GaAlF4 (space group C2/m, no. 12) | r²SCAN+rVV10 | cell volume per atom 13.0 Å3/atom
Ag2NiRhO4 (space group P2/m, no. 10) | DFT (r2SCAN) | cell volume per atom 12.1 Å3/atom
Co2Fe0.25Mn0.75Al (space group Fm-3m, no. 225), random-alloy phase | DFT (r2SCAN) | cell volume per atom 11.3 Å3/atom
MoxW1−xO3 (x = 0.875) (space group P21/c, no. 14), random-alloy phase | DFT (r2SCAN) | cell volume per atom 13.4 Å3/atom